We ran r2SCAN meta-GGA on Sr3ZrTi2O9 (P4/mmm) (+1% biaxial strain in the (110) plane) and found that its unit cell dimension a is 4.019 Å, its lattice constant c is 12.06 Å, its mass density is 5.065 g/cm^3, its mean nearest-neighbour distance is 2.140 Å, its shortest Ti–neighbor distance in the first coordination shell is 1.934 Å and its first-shell Ti bond distance (max.) is 2.009 Å.

When Sr2FeO3Cl (P4/nmm) (-3% uniaxial strain along [110]) is calculated with DFT (PBEsol), the unit cell dimension a is 3.828 Å, the lattice constant c is 14.52 Å, the mass density is 4.914 g/cm^3, the mean nearest-neighbour distance is 2.232 Å, the shortest Fe–neighbor distance in the first coordination shell is 1.923 Å and the first-shell Fe bond distance (max.) is 1.938 Å. In experiments on unstrained Sr2FeO3Cl (P4/nmm), a = 3.92, c = 14.297 Å.

When D022 niobium trialuminide (+2.4% uniaxial strain along [001]) is calculated with DFT (PBEsol), the unit cell dimension a is 3.812 Å, the lattice constant c is 8.772 Å, the mass density is 4.530 g/cm^3, the mean nearest-neighbour distance is 2.695 Å, the shortest Nb–neighbor distance in the first coordination shell is 2.695 Å and the first-shell Nb bond distance (max.) is 2.905 Å. As measured, unstrained NbAl3 (DO22, I4/mmm) has a density of 4.5 g/cm³ (approximate). As measured, unstrained NbAl3 (D0_22, I4/mmm) has a = 3.841, c = 8.609 Å.

We ran DFT (PBE) on wurtzite zinc monosulfide (P6_3mc) (-2% biaxial strain in the (0001) plane) and found that its unit cell dimension a is 3.769 Å, its lattice constant c is 6.382 Å, its mass density is 4.121 g/cm^3, its mean nearest-neighbour distance is 2.332 Å, its shortest Zn–neighbor distance in the first coordination shell is 2.332 Å and its first-shell Zn bond distance (max.) is 2.352 Å. In experiments on unstrained ZnS (hexagonal, P63mc), a = 3.823, c = 6.261 Å (299 K). In experiments on unstrained ZnS (wurtzite 2H, P63mc), the density is 4.09 g/cm³ (X-ray density).

We ran r2SCAN meta-GGA on SrPbTi2O6 (P4/mmm) and found that its unit cell dimension a is 3.920 Å, its lattice constant c is 7.847 Å, its mass density is 6.700 g/cm^3, its mean nearest-neighbour distance is 2.118 Å, its shortest O–neighbor distance in the first coordination shell is 1.948 Å and its first-shell O bond distance (max.) is 1.976 Å.

When FeCo3Ni (R3m) is calculated with r2SCAN meta-GGA, the unit cell dimension a is 2.490 Å, the lattice constant c is 30.67 Å, the mass density is 8.815 g/cm^3 and the mean nearest-neighbour distance is 2.480 Å.

When monoclinic GaAlO3 (-3% biaxial strain in the (001) plane) is calculated with DFT (PBEsol), the unit cell dimension a is 11.74 Å, the b is 2.910 Å, the lattice constant c is 5.842 Å, the mass density is 4.954 g/cm^3, the mean nearest-neighbour distance is 1.797 Å and the shortest O–neighbor distance in the first coordination shell is 1.752 Å.

We ran DFT (PBE) on FeCo6Pt7 (P4/mmm) (-1% biaxial strain in the (001) plane) and found that its unit cell dimension a is 2.673 Å, its lattice constant c is 26.42 Å, its mass density is 15.61 g/cm^3, its mean nearest-neighbour distance is 2.667 Å, its shortest Fe–neighbor distance in the first coordination shell is 2.673 Å and its first-shell Fe bond distance (max.) is 2.699 Å.

When Co2Cu3 (R-3m) (-3% biaxial strain in the (0001) plane) is calculated with DFT (PBEsol), the unit cell dimension a is 2.396 Å, the lattice constant c is 31.68 Å, the mass density is 9.758 g/cm^3, the mean nearest-neighbour distance is 2.396 Å, the shortest Cu–neighbor distance in the first coordination shell is 2.396 Å and the first-shell Cu bond distance (max.) is 2.546 Å.

When Mn2NiSSe2 (P3m1) is calculated with DFT (PBEsol), the unit cell dimension a is 3.577 Å, the lattice constant c is 8.639 Å, the mass density is 6.220 g/cm^3 and the mean nearest-neighbour distance is 2.423 Å.

We ran DFT (PBEsol) on SnSiO4 (P21) (-1.5% biaxial strain in the (010) plane) and found that its unit cell dimension a is 5.250 Å, its b is 4.253 Å, its lattice constant c is 7.690 Å, its mass density is 4.077 g/cm^3, its mean nearest-neighbour distance is 1.743 Å and its shortest Si–neighbor distance in the first coordination shell is 1.623 Å.

When Mg2PdZn (P4/mmm) (-0.5% uniaxial strain along [001]) is calculated with DFT (PBEsol), the unit cell dimension a is 3.214 Å, the lattice constant c is 6.302 Å, the mass density is 5.620 g/cm^3, the mean nearest-neighbour distance is 2.743 Å, the shortest Pd–neighbor distance in the first coordination shell is 2.719 Å and the first-shell Pd bond distance (max.) is 2.719 Å.

When ZrHfO4 (P-4m2) (-1% biaxial strain in the (001) plane) is calculated with DFT (PBE), the unit cell dimension a is 3.569 Å, the lattice constant c is 5.278 Å, the mass density is 8.240 g/cm^3, the mean nearest-neighbour distance is 2.062 Å, the shortest Hf–neighbor distance in the first coordination shell is 2.056 Å and the first-shell Hf bond distance (max.) is 2.056 Å.

When Ti2N2O (Cmc21) is calculated with DFT (PBE), the unit cell dimension a is 10.09 Å, the b is 6.052 Å, the lattice constant c is 5.466 Å, the mass density is 2.780 g/cm^3, the mean nearest-neighbour distance is 1.859 Å and the shortest N–neighbor distance in the first coordination shell is 1.908 Å.

When copper monoxide (P4/nmm) is calculated with rev-vdW-DF2, the unit cell dimension a is 3.840 Å, the lattice constant c is 3.208 Å, the mass density is 5.587 g/cm^3, the mean nearest-neighbour distance is 1.946 Å and the shortest interatomic distance involving Cu is 1.946 Å. When CuO (tenorite, C2/c) is measured, the density is 6.5 g/cm³ (mineral specific gravity).

When Fe4PtNi3 (C2/m) (+0.5% biaxial strain in the (001) plane) is calculated with DFT (PBE), the unit cell dimension a is 8.206 Å, the b is 3.643 Å, the lattice constant c is 7.204 Å, the mass density is 10.23 g/cm^3, the mean nearest-neighbour distance is 2.505 Å and the shortest Fe–neighbor distance in the first coordination shell is 2.479 Å.